Computed values

Zr-doped o-HfO$_{2}$ (Pca2₁) at 50% of the cation sites, with the dopants layered in successive adjacent cation planes perpendicular to a, at zero stress, Hf$_{16}$Zr$_{16}$O$_{64}$ supercell without domain walls, tensor axes: 1 long axis, 3 along P (P = 0 in fluorite) by DFT (LDA) (remark: not checked against measurements) -> piezoelectric constant e33 -1.63 C/m², piezoelectric constant e31 -1.24 C/m², piezoelectric constant e32 -1.54 C/m², piezoelectric constant e15 -0.18 C/m², piezoelectric constant e24 0.74 C/m²
Ba-doped polar orthorhombic Hf$_{0.5}$Zr$_{0.5}$O$_{2}$ (Pca2₁) with Ba on 3.12% of cation sites and charge-compensating vacancies on 1.56% of O sites, (001) film, -3% biaxial strain, Zr$_{16}$Hf$_{15}$BaO$_{63}$ SQS cell, single domain, axis 1 = long axis, axis 3 ∥ P (fluorite reference) by r2SCAN+rVV10 (remark: not checked against measurements; functionals disagree widely) -> piezoelectric constant e33 -0.69 C/m²
wurtzite AlN with Si on 4.17% of the cation sites and C on 4.17% of the anion sites, fully relaxed, single Al$_{46}$Si$_{2}$C$_{2}$N$_{46}$ SQS, single domain by DFT (LDA) (remark: not checked against measurements) -> piezoelectric constant e33 1.66 C/m², piezoelectric constant e31 -0.66 C/m², piezoelectric constant e15 -0.35 C/m², piezoelectric constant e31,f of a clamped film -1.16 C/m²
wz-Al$_{0.75}$Sc$_{0.25}$N with a cation-site Gd concentration of 8.33%, fully relaxed, single Al$_{32}$Sc$_{12}$Gd$_{4}$N$_{48}$ SQS, single domain by r2SCAN+rVV10 (remark: not checked against measurements) -> piezoelectric constant e33 2.31 C/m², piezoelectric constant e31 -0.71 C/m², piezoelectric constant e15 -0.32 C/m², piezoelectric constant e31,f of a clamped film -1.99 C/m²